At the transition-state theory on RPBE with PBEsol's prefactor level, an isolated Zr adatom at the B-type step (triangular microfacet) on Rh(111) (remark: the same calculation in r2SCAN+rVV10 missed its lab check on barriers; the prefactor is assumed, and may be tenfold off) shows a Γ_ex per path for step descent at 25 °C of 2.1e+08 s⁻¹, a Γ_ex per path for step descent at 100 °C of 1.3e+09 s⁻¹, a Γ_ex per path for step descent at 250 °C of 1.1e+10 s⁻¹ and a Γ_ex per path for step descent at 400 °C of 3.6e+10 s⁻¹.
At the PBEsol at r²SCAN's lattice level, a gallium antisite on the arsenic site complexed with a silicon atom occupying an arsenic lattice site (Ga_As–Si_As) in gallium arsenide (GaAs) (charge -1, Cs symmetry, local vibrational mode: the 3rd highest of 3) (remark: the structure may be metastable in r2SCAN) shows a harmonic mode frequency ω (64-site supercell, Brillouin zone sampled at one point) of 302 cm^-1.
According to PBEsol on HSE06 geometries, a nitrogen-vacancy complex (N_Ge–V_Ge) in germanium (Ge) (at the measured lattice, charge 0, spin 1/2, about Cs symmetry, nucleus: Ge with 4 Ge at 2.45 to 2.46 Å, 4.13 Å from the atom with the most spin) (remark: probably depends on the cell's size; sensitive to the k-mesh) has an atomic spin population (Voronoi partitioning) of 0.030 electrons.
At the level of a mean-field microkinetic model on optB88-vdW//rev-vdW-DF2 (worse than guessing on published processes), thermal NiCp2/O₂/CH₃OH ALD of Ni on Ni(111) (doses: 10 Pa for 2 s then 100 Pa for 10 s then 100 Pa for 10 s, with 5 s purges) (remark: this model missed its lab check; the model has no sink for the precursor's carbon, so any that stays limits growth; saturation is unsure, as dense layers rebuild the surface) shows a low-temperature edge of the ALD window for temperatures scanned from 50 to 400 °C of 250 °C.